- superlattice of alternating rutile TiO₂ and GeO₂ layers in the (101) orientation, alternating 1 and 3 cation planes, relaxed to zero stress, space group P21/c, ideal rutile axes, single-domain response at constant strain and 0 K: GGA-PBEsol (remark: the same calculation in r2SCAN+rVV10 missed its lab check; undoped rutile TiO2 comes out much too soft) average static dielectric constant 175, ε_⊥(ω = 0) normal to the layers 23.2, static dielectric constant along a 228, b-axis static k value 233, zero-frequency relative permittivity for E ∥ c 63.2